Crystal  Space group  Case  Theory  Remark  Result
NiAu2  Cmmm  Amm2 order  PBEsol+DMFT  -  largest paramagnetic-state d-shell local moment at long times 0.478 μB; largest instantaneous d-electron local moment 1.010 μB; mass enhancement factor 2.724
Zr3STe5  P3m1  -  r2SCAN+D3(BJ)  -  average DOS within approximately ±0.2 eV of the Fermi level 0.189 states/eV per atom
Ru2CuAl6  C2/m  -  PBEsol  -  volume per atom 13.9 A^3/atom
WMo2VO8  P2/m  -  r2SCAN  -  average distance from the Mo site to its 6 nearest neighbors 2.017 Å
Li3AgCl4  R3m  -  WC  doubtful: it includes the strain energy of another functional's geometry  enthalpy of formation -1.48 eV atom⁻¹
Sc3Ni2Cu  P-3m1  -0.8% biaxial strain parallel to (0001)  HISS  -  calculated band gap 0.00 eV
W3ReMn8  P3m1  -  LDA  doubtful: it includes the strain energy of another functional's geometry  enthalpy of formation -0.16 eV atom⁻¹
Zr2Nb3CrN6  P3m1  (10-10)-layered antiferromagnetic order  HSE03  -  average DOS within approximately ±0.4 eV of the Fermi level 0.319 states/eV per atom; largest on-site spin moment 2.403 μB